Computed values

chalcopyrite-type CuPN2 by r2SCAN meta-GGA => lattice contribution to the thermal conductivity at 300 K, maximized over direction (Boltzmann equation, r2SCAN functional) 16.97 W/m-K, increase in κ_L from natural abundance to isotopically pure at 300 K in r2SCAN 0.31 %